DFT results

Si2H6/rutile SnO2(110), hydroxylated (terminal OH: 4.7 nm⁻², bridging OH: 4.7 nm⁻²), 0.78 intact molecules per nm² by RPBE-D3//r2SCAN+rVV10 (remark: not checked against measurements; depends on the slab's thickness; at best metastable, as a reacted form is lower in r2SCAN+rVV10) → adsorption energy, defined as E(adsorbate/surface) − E(surface) − E(free adsorbate) -0.35 eV
gas-phase reaction AlH2(OEt) → AlH(OEt) + H by a collision-limit estimate on CCSD(T)//PBE0-D3(BJ) (remark: not checked against measurements) → common logarithm of an upper bound on the high-pressure-limit rate constant in s⁻¹ at 200 °C -22.5, common logarithm of an upper bound on the high-pressure-limit rate constant in s⁻¹ at 300 °C -15.7, common logarithm of an upper bound on the high-pressure-limit rate constant in s⁻¹ at 400 °C -10.8